When a freestanding (101)-oriented Hf$_{0.5}$Zr$_{0.5}$O$_{2}$ thin film 12 cation layers thick, cut from the ferroelectric orthorhombic Pca2_1 phase (polar axis c, Hf and Zr in alternate planes, with 1 × (OH⁻ added on the positive face and H⁺ added on the negative face) per 37 Å² cell) is calculated with r²SCAN+rVV10 (remark: not checked against measurements), the effective coordination number in cation layer 7 (counted from the polarization's positive face) is 6.8, the effective coordination number in cation layer 8 (counted from the polarization's positive face) is 6.8, the effective coordination number in cation layer 9 (counted from the polarization's positive face) is 6.8, the effective coordination number in cation layer 10 (counted from the polarization's positive face) is 6.8, the effective coordination number in cation layer 11 (counted from the polarization's positive face) is 6.5 and the effective coordination number in cation layer 12 (counted from the polarization's positive face) is 5.0.